{"formula": "CaLaY2", "sg": "R3m", "xc": "r²SCAN", "dip position in the reflection spectrum [nm]": 610, "minimum reflectance of the dip [%]": 56}
{"formula": "LiSr2PtN2", "sg": "Pmmm", "xc": "r²SCAN", "dip position in the reflection spectrum [nm]": 490, "minimum reflectance of the dip [%]": 27}
{"formula": "Ba3Cu4Ga2", "sg": "C2/m", "xc": "r²SCAN", "dip position in the reflection spectrum [nm]": 390, "minimum reflectance of the dip [%]": 34}
{"formula": "Ca₂Cu₂In", "sg": "Cmmm, #65", "xc": "r²SCAN", "dip position in the reflection spectrum [nm]": 410, "minimum reflectance of the dip [%]": 42}
{"formula": "GeMg₃Ni₂", "sg": "Fd3̄m, #227", "xc": "r²SCAN", "dip position in the reflection spectrum [nm]": 480, "minimum reflectance of the dip [%]": 57}
{"formula": "AgRh₂Si", "sg": "P4/mmm, #123", "xc": "r²SCAN", "dip position in the reflection spectrum [nm]": 450, "minimum reflectance of the dip [%]": 47}
{"formula": "Mn₃Ni", "sg": "Fm3̄m, #225", "xc": "r²SCAN", "dip position in the reflection spectrum [nm]": 730, "minimum reflectance of the dip [%]": 36}
{"formula": "Sr3Au4Bi4", "sg": "Immm", "xc": "r²SCAN+rVV10", "dip position in the reflection spectrum [nm]": 630, "minimum reflectance of the dip [%]": 44}
{"formula": "S₅SiY₆", "sg": "C2/m, #12", "xc": "r²SCAN", "dip position in the reflection spectrum [nm]": 600, "minimum reflectance of the dip [%]": 14}
{"formula": "cubic NaO₃W", "xc": "r²SCAN+U", "dip position in the reflection spectrum [nm]": 430, "minimum reflectance of the dip [%]": 1}
{"formula": "Al₈Ir₂Ti", "sg": "Immm, #71", "xc": "r²SCAN", "dip position in the reflection spectrum [nm]": 520, "minimum reflectance of the dip [%]": 45}
{"formula": "Ga₆LaSc₂", "sg": "P6/mmm, #191", "xc": "r²SCAN", "dip position in the reflection spectrum [nm]": 440, "minimum reflectance of the dip [%]": 44}